DFT results

r2SCAN+D4 predicts that the (101) surface of SbAsSe3 in Pnma has a surface energy of 0.26 J/m².
the study of doping limits (r2SCAN, against HSE06's band edges) predicts that orthorhombic Zr3Sr4O10 in Pbca, #61 has a p-type doping limit above the valence-band top of 1.14 eV.
DFT-r2SCAN gives a (101) slab of orthorhombic GaCo6Mn5 in Immm, #71 a work function of 4.20 eV.
DFT-HSE06 gives trigonal Zn2SrAs2 in P-3m1, #164 a volume of 22.6 Å³ per atom.
r2SCAN+U predicts that a (01-11) slab of triclinic Cr8Y7LaTe8O48 in P-1, #2 (remark: may be polar) has a surface energy of 1.33 J/m².
DFT-r2SCAN predicts that tetragonal Ni2Fe5 in I4/mmm, #139 has a density of 8.17 g/cm³, an energy above competing phases of 35 meV/atom, a cohesive energy of 4.70 eV/atom and a states at Fermi level of 0.63 per eV per atom.
r2SCAN+rVV10 gives tetragonal Bi4ZnPr2 in P-4m2, #115 a formation energy of -0.71 eV per atom.
a learned potential, on slabs that it relaxed and DFT didn't predicts that Sc9Te2 in Cmc21 has a mean surface energy of the equilibrium shape, from slabs that a learned potential relaxed and DFT didn't of 1.30 J/m², a share of the equilibrium shape on its main form of face, from slabs that a learned potential relaxed and DFT didn't of 19 %, a flatness of the equilibrium shape, from slabs that a learned potential relaxed and DFT didn't of 1.108, an elongation of the equilibrium shape, from slabs that a learned potential relaxed and DFT didn't of 1.05 and a sphericity of the equilibrium shape, from slabs that a learned potential relaxed and DFT didn't of 0.96.
DFT-r2SCAN gives monoclinic Bi2AgRbO4 in C2/m, #12 a bulk modulus of 27 GPa.
the study of adsorption in HSE06+D4 (starting from r2SCAN's structures) predicts that the (110) surface of Pr2Zr2O7 in Fd-3m (remark: at this coverage) has an adsorption energy of H by HSE06+D4 of -1.451 eV.
G0W0 with spin-orbit coupling predicts that SrGe2 in Pnma has a calculated band gap of 0.94 eV.
DFT-r2SCAN gives a (10-14) slab of rhombohedral HfCaO3 in R-3, #148 a surface energy of 1.13 J/m².
DFT-HSE06 predicts that rhombohedral Sc3FeO6 in R-3, #148 has a calculated band gap of 3.73 eV.
r2SCAN+rVV10 gives Sc5Tl4 in P63/mcm (remark: the magnetic order is undecided) a largest atomic moment of 0.21 μB, a magnetisation of 0.05 T, a size of the spin polarisation at Fermi level of 32 % and a lead of parallel spins over the best other order of 1 meV per magnetic atom.
DFT-r2SCAN gives a (10-17) slab of rhombohedral Sc2PTe in R-3m, #166 a work function of 3.89 eV.
DFT-r2SCAN predicts that Pt2Zn3Sn2 in P63/mmc has a density of 10.76 g/cm³, an energy above competing phases of -29 meV/atom, a cohesive energy of 3.63 eV/atom and a states at Fermi level of 0.25 per eV per atom.